When Ca3Cu2Al3 [Pnma, no. 62] is calculated with DFT-r2SCAN, the density of electronic states at εF is 0.56 per eV per atom.
We ran r2SCAN+rVV10 on AgBiSe3 [Cmcm, no. 63] and found that its density of electronic states at εF is 0.070 per eV per atom.
We ran DFT-r2SCAN on NiGa5 [I4/mcm, no. 140] and found that its density of electronic states at εF is 0.21 per eV per atom.
When Ca2CoGa6 [P-3m1] is calculated with DFT-r2SCAN, the density of electronic states at εF is 0.42 per eV per atom.
When FePd5S [P4/mmm, no. 123] is calculated with DFT-r2SCAN, the density of electronic states at εF is 0.47 per eV per atom.
When HfRh5Ga4 [P4/mmm, no. 123] is calculated with DFT-r2SCAN, the density of electronic states at εF is 0.28 per eV per atom.
When ZrFe6Sn6 [P6/mmm, no. 191] is calculated with DFT-r2SCAN, the density of electronic states at εF is 0.23 per eV per atom.
We ran r2SCAN+rVV10 on Ca3Sn4Te8 [C2/m, no. 12] and found that its density of electronic states at εF is 0.23 per eV per atom.
We ran DFT-r2SCAN on La2AgIn3 [P3m1, no. 156] and found that its density of electronic states at εF is 0.12 per eV per atom.
When NiPd7Cu4 [P-1] is calculated with DFT-r2SCAN, the density of electronic states at εF is 0.57 per eV per atom.
We ran DFT-r2SCAN on Nb2Ni9Ag [P4/mmm, no. 123] and found that its density of electronic states at εF is 0.26 per eV per atom.
We ran DFT-r2SCAN on Y8IrIn2 [C2/m, no. 12] and found that its density of electronic states at εF is 0.75 per eV per atom.